DFT results

1. C5H3NI2 (Fmm2, no. 42): r²SCAN+rVV10 m_e* 0.92 m_0
2. cesium cadmium scandium selenide (CsCdScSe3) (P21/m, no. 11): r²SCAN+rVV10 m_e* 1.00 m_0
3. sodium plutonium chloride (NaPu2Cl6) (P42/mnm, no. 136): r²SCAN+rVV10 m_e* 37.00 m_0
4. gadolinium rhodium bromide (GdRhBr6) (C2, no. 5): r²SCAN+rVV10 m_e* 2.10 m_0
5. barium yttrium manganese oxide (Ba5Y8Mn4O21) (I4/m, no. 87): r²SCAN+U m_e* 3.60 m_0
6. CdGe2K2O6 (C2221, no. 20): DFT (r2SCAN) m_e* 0.43 m_0
7. strontium calcium oxide (Sr2CaO3) (P-3m1, no. 164): DFT (r2SCAN) m_e* 0.54 m_0
8. Cs2SrThSe4 (P2/m): r²SCAN+rVV10 m_e* 0.66 m_0
9. barium orthothiosilicate (Ama2, no. 40): r²SCAN+rVV10 m_e* 0.99 m_0
10. C19H14N2 (P-1, no. 2): r²SCAN+rVV10 m_e* 3.20 m_0
11. rubidium uranium iridium oxide (Rb2U3IrO12) (R-3m, no. 166): DFT (r2SCAN) m_e* 7.80 m_0
12. radium technetium fluoride (RaTcF6) (R-3m, no. 166): DFT (r2SCAN) m_e* 40.00 m_0
13. barium titanium molybdenum oxide (Ba2TiMoO6) (I4/mmm, no. 139): r²SCAN+U m_e* 0.60 m_0
14. rubidium thallium tantalum fluoride (RbTl2TaF8) (P2/m, no. 10): DFT (r2SCAN) m_e* 1.20 m_0
15. silver vanadium bromide (AgVBr6) (R-3, no. 148): r²SCAN+rVV10 m_e* 1.00 m_0
16. BrIMg (C2/m, no. 12): r²SCAN+rVV10 m_e* 0.31 m_0
17. AgBaGdSeTe2 (Cmcm, no. 63): r²SCAN+rVV10 m_e* 0.58 m_0
18. Nb2O14S3 (Pna21, no. 33): DFT (r2SCAN) m_e* 6.10 m_0
19. klebelsbergite (H2O10SSb4): DFT (r2SCAN) m_e* 1.20 m_0
20. Na3AgPu2Se6 (C2/m): r²SCAN+rVV10 m_e* 13.00 m_0
21. yttrium silver plutonium sulfide (YAgPuS4) (Imma, no. 74): r²SCAN+rVV10 m_e* 20.00 m_0
22. C6H8BrN (Pnma, no. 62): r²SCAN+rVV10 m_e* 8.00 m_0
23. K2PtS15 (Cc): r²SCAN+rVV10 m_e* 2.90 m_0
24. SmCoO3 (Pnma): r²SCAN+U m_e* 1.10 m_0